At the r²SCAN+rVV10 level, orthorhombic GeS2 (100) (terminated by half a plane of Ge over S) shows a specific surface energy of 0.64 J/m2.